First-principles data

V6Mo5Ge (Immm) / r²SCAN / elastic constant C11: 328 GPa / elastic constant C12: 158 GPa / elastic constant C13: 190 GPa / elastic constant C22: 371 GPa / elastic constant C23: 155 GPa / elastic constant C33: 330 GPa
SrNi12Si6 (R-3m) / r²SCAN / nearest-neighbour Ni–Si distance: 2.23 Å / nearest-neighbour Sr–Ni distance: 3.21 Å
Na3PdBr6 (R-3, #148) / r²SCAN+rVV10 / Pd 4d partial density of states at the Fermi level per eV per Pd atom: 1.72 / Br 4p partial density of states at the Fermi level per eV per Br atom: 0.60
Ca3Pt9GeB2 (P-3m1) / r²SCAN / unscreened Drude plasma energy: 3.60 eV / minimum unscreened plasma energy over polarizations: 3.48 eV / energy of the lowest-lying plasmon: 12.61 eV / solar absorptance α_s (opaque): 43 % / T_lum (film thickness 10 nm): 19 % / bandwidth of hyperbolic dispersion: 0.00 eV
La3Mg3Pd2Pt (P-62m, #189) / r²SCAN / ε_1 at 633 nm: -9.2 / dielectric loss factor ε″ at 633 nm wavelength: 14
La2Cu3ZnGe4 (P-4m2, #115) / r²SCAN / principal component of the electric field gradient at the lanthanum site: 5.25 ×10²¹ V/m² / asymmetry parameter of the electric field gradient at La: 0.35 / unsigned quadrupole coupling constant (QCC) of La: 26.1 MHz / highest-frequency La NQR line: 5.53 MHz / principal component of the electric field gradient at the zinc site: -2.08 ×10²¹ V/m² / asymmetry parameter of the electric field gradient at Zn: 0.00
La5Sn2Sb2 (Cmce, #64) / r²SCAN+rVV10 / Sn 5p PDOS per atom integrated over occupied states: 2.9 / Sn 5p-band center vs. E_F (occupied states): -1.81 eV / Sb 5s PDOS per atom integrated over occupied states: 1.5 / Sb 5s-band center vs. E_F (occupied states): -9.23 eV / Sb 5p PDOS per atom integrated over occupied states: 3.7 / Sb 5p-band center vs. E_F (occupied states): -2.47 eV
CaMgGe (Pnma, #62) / r²SCAN / average volume per atom: 23.1 Å³ per atom
C12H16Cl2CuN8 (C2/c, #15) / r²SCAN+rVV10 / formation energy: -0.08 eV atom⁻¹
Cu2BeSiSe4 (I-42m, #121) / r²SCAN shifted to the HSE06 gap / zero-frequency electronic refractive index: 2.69 / ε_inf: 7.23 / refractive index n (λ = 589 nm): 2.99 / long-wavelength Δn: 0.117 / birefringence at a wavelength of 589 nm: 0.158 / threshold energy for direct absorption of 1 per micrometer: 1.80 eV
Zr4C2O (C2/m, #12) / r²SCAN / interband ε_2 at 0.5 eV: 24 / interband ε_2 at 0.75 eV: 26 / interband ε_2 at 1 eV: 20 / interband ε_2 at 1.25 eV: 18 / interband ε_2 at 1.5 eV: 21 / interband ε_2 at 2 eV: 16
Ni3Cu2Zn4 (C2/m, #12) / r²SCAN / interband ε_2 at 3 eV: 11 / interband ε_2 at 5 eV: 6.9
YAg5Zn7 (Imm2, #44) / r²SCAN / principal component of the electric field gradient at the yttrium site: -2.09 ×10²¹ V/m² / asymmetry parameter of the electric field gradient at Y: 0.15
Th2OsInPb (P21/m, #11), 189Os Mössbauer spectrum / r²SCAN / Os IS (vs. 189Ir source): -2.41 mm/s
Hg3(AsO4)Br (P213, #198) / r²SCAN / crystal density: 8.79 g/cc
Hf3TaN (Pmn21, #31) / r²SCAN / average QTAIM atomic volume of Hf: 16.8 Å³ / average QTAIM atomic volume of Ta: 26.5 Å³ / average QTAIM atomic volume of N: 11.0 Å³